First-principles data

## 3C-SiC crystal (F-43m) with 1.5×10²¹ vanadium atoms per cubic centimeter incorporated on 3.12% of its silicon sites, ordered neutral dopants, r2SCAN lattice parameters of the pristine host, site symmetry -42m, spin-orbit coupling neglected
TASK on r2SCAN geometries results
remark: not checked against measurements; another form is close in energy, and other methods may prefer it
average energy of the spin-minority V d-derived level within the conduction band, referenced to the valence-band maximum: 3.68 eV
lowest energy of the minority-spin V d-like level lying in the conduction band, measured from the valence-band maximum: 2.73 eV
upper band edge of the V d level (minority spin) in the CB above the VB edge: 5.02 eV
minority-spin V d-level occupancy in the CB: 0.0 %
localisation on V of the minority-spin V d level resonant in the conduction band: 59 %

## amorphous 4:1:1 indium-gallium-zinc oxide, O atom (bonded to 4 In; 2.61 Å from the defect) at an O vacancy holding two H (charge 0; as two H on metals; the missing O was bonded to 3 In and 1 Zn; nearest metals In at 2.2 Å, Zn at 2.2 Å, In at 2.3 Å, In at 2.5 Å and Ga at 3.2 Å)
r²SCAN results
remark: such values missed their lab check; a learned potential made the glass
¹⁷O quadrupole coupling constant (C_Q): 1.84 MHz
EFG tensor asymmetry: 0.65

## amorphous InGaZnO4 generated with a cooling rate of 3 K/ps, O atom (neighbours Zn at 1.96 Å (which has 5 O), Zn at 1.99 Å (4 O), Zn at 2.00 Å (4 O), In at 2.21 Å (6 O)), undefected host, quenched structure no. 6, broadening width 1 eV, energies corrected to reproduce the experimental peak in ZnO
r2SCAN with half a core hole results
remark: such values missed their lab check; a learned potential made the glass
rising-edge energy at 0.25 Mb in the O K-edge absorption spectrum: 531.61 eV
centroid energy of the O K-edge absorption spectrum between 528 and 548 eV: 538.88 eV
position of the 1st of 3 absorption peaks at the O K edge: 534.1 eV
position of the 2nd of 3 oxygen K-edge absorption peaks: 537.1 eV
O K-edge absorption peak energy (3rd of 3 peaks): 539.4 eV

## scission of Al(C2H5)2Cl* into Al(C2H5)Cl* and C2H5* on Al-terminated ZrAl3 (110) in the D0₂₃ (ZrAl3-type) structure
rev-vdW-DF2 results
remark: this method missed its lab check; no saddle was found on the path
barrier along the proposed path, relative to the adsorbed reactant: 0.00 eV
apparent barrier along the proposed path, referenced to the gas-phase reactant: -1.64 eV

## fluorinated rutile GeO2(110), with 5.6 terminal F and 5.6 bridging F per nm², etch step *GeF2 + *O + HF(g) + HF(g) → *GeF2-F + *O-H + HF(g) (HF splitting its H-F bond over GeF2 and O, with a second HF as the proton's relay), at a site with one Ge that starts bonded to O at 1.84, O at 1.84, O at 1.86, O at 1.86, F at 1.92 and F at 1.92 Å, 1.07 nm² cell
RPBE//r2SCAN+rVV10 results
remark: not checked against measurements; other bonds change too; sensitive to the slab's thickness; the product isn't quite the equation's
energy barrier for the back reaction from the adsorbed product complex: 0.19 eV

## OH-terminated α-cristobalite SiO2(101) with 4.9 OH nm⁻² as single silanols, reaction O-SiH3* + glycol → O-SiH2(OCH2CH2OH)* + H2 (co-reactant's ligand exchange; following O-H* + SiH3(NiPr2) → O-SiH3* + HNiPr2; the grafted Si is bonded to one O of the surface), 1.63 nm² surface cell
HSE06-D3(BJ)//r2SCAN+rVV10 with a ωB97M-V cluster correction results
remark: r2SCAN+rVV10 missed its lab check on barriers; a higher saddle may lie on the way
activation energy Ea measured from the adsorbed state: 1.70 eV
transition-state energy relative to the separated reactants: 0.72 eV
back-reaction barrier from the surface-bound products: 2.23 eV

## •Si≡N3 defect near the Si3N4/GaN(1-100) interface, 4.5 Å into the amorphous Si3N4 from interface 1, total charge 0, reaction: Si• + H2 → Si-H + H
LC-ωPBE results
remark: one path at one site in one model; the released atom ends up bonded, not free; not checked against measurements
energy of the reaction-path starting point relative to the neutral dangling bond and H2 at infinite separation: 0.53 eV
transition-state energy relative to the isolated neutral dangling bond and gas-phase H2: 1.06 eV

## α-Al2O3 in R-3c, Cu interstitial defect, net magnetization 2 μB (q = +3), 1 μB (q = +2)
DD-r2SCAN results
mass-weighted atomic displacement between the relaxed +3 and +2 charge states: 1.28 amu^½ Å
maximum ionic displacement between the +3 and +2 charge states: 0.12 Å

## bare θ-TaN(0001), Ta-terminated, etch step O3(g) → O (on 3 Ta) + O2 (near the surface, with no covalent bond to it) (O3 breaking its O-O bond), surface unit cell of 0.89 nm²
r2SCAN+rVV10 results
remark: not checked against measurements; its electronic state is in doubt; the surface is metastable, as it has a lower form
energy of the product relative to the separated reactants: -7.76 eV

## chlorine segregated at the Cu(111)∥Mo(110) coincidence interface, most stable site, one solute atom per 1.11 nm², matched at 10:8 surface cells, rotated by 5.3°, Mo strained by 0.3% and -1.7%
r²SCAN results
remark: an idealized interface, with no sites tried inside the Mo
shortest Cl-Cu distance from the solute: 2.44 Å
shortest Cl-Mo distance from the solute: 2.45 Å
net atomic charge of the Cl solute (Bader): -0.68 e
site volume of the Cl solute from Voronoi tessellation: 13.4 Å³

## surface reaction C2H2_ads → CHC_ads + H_ads on single-crystal Rh(100)
optB88-vdW//rev-vdW-DF2 results
remark: the same calculation in rev-vdW-DF2 missed its lab check
activation energy from the adsorbed reactant: 0.86 eV
TS energy vs. gas-phase reactant: -2.34 eV

## Si2H6* → SiH3SiH2* + H* over Si-terminated Mo3Si(110) in the presence of 3.0 CO per nm², 1.35 nm² surface supercell
rev-vdW-DF2 results
remark: not checked against measurements; an adsorbate has partly split
reaction energy with each species adsorbed separately: -0.41 eV